| formula | symmetry | method | V/N [Å3/atom] |
|---|---|---|---|
| Ag3Ga5 | Imm2 | r2SCAN meta-GGA | 17.8 |
| CeTiGe | P4/nmm | r2SCAN meta-GGA | 22.7 |
| Cs2SnI5Cl | I4mm | r2SCAN+rVV10 | 41.9 |
| K₂Fe(SeO₄)₂·2H₂O | P1̄ | r2SCAN+U | 12.6 |